compound  space group  system  observed  theory  E_f [eV atom⁻¹]
copper tantalum oxide (Cu3Ta2O8)  P-1  -  -  r²SCAN+U  -2.08
La4MgSi3O13  P63  -  -  r2SCAN  -3.49
CaCu4Al8 intermetallic  I4/mmm  -  -  r2SCAN  -0.29
monoclinic RbTaO3  -  -  -  r2SCAN  -2.86
zinc beryllium sulfide (Zn3BeS4)  I-42m  -  -  r²SCANh  -1.07
strontium lanthanum selenide (SrLa2Se4)  I-42d  -  -  r²SCAN+rVV10  -2.38
Y2In intermetallic  P63/mmc  -  -  revTPSS  -0.45
RhPtZn3Sn2  P63/mmc  -  -  r2SCAN  -0.42
ScTiNi2Sn2 intermetallic  R3m  -  -  r2SCAN  -0.61
ordered K0.5Na1.5HfO3  P63/mcm  -  -  r2SCAN  -2.73
beta-TeO3  -  -  formation enthalpy = -0.902 eV/atom (298 K)  HSE06  -0.78
Fe7Co intermetallic  Im-3m  -  -  r2SCAN  -0.06
pyroxene-type BiGaO3  -  -  -  r²SCAN+rVV10  -1.73
Co21B6Sb2  Fm-3m  -  -  r2SCAN  -0.08
scandium titanium oxide (ScTiO)  P3m1  -  -  r2SCAN  -2.02
orthorhombic LaInO3  Pnma  no spin  -  r2SCAN  -2.80